Formula, Symmetry, Method, Result
Sc3Zr3NiTe2, "P-62m, No. 189", DFT-r2SCAN, elastic constant (C11) 160 GPa; elastic constant (C12) 67.2 GPa; elastic constant (C13) 65.8 GPa; elastic constant (C33) 111 GPa; elastic constant (C44) 62.3 GPa
Ni2InAl, "P4/mmm, No. 123", DFT-r2SCAN, interband ε2 (3 eV) 9.4; interband ε2 (5 eV) 16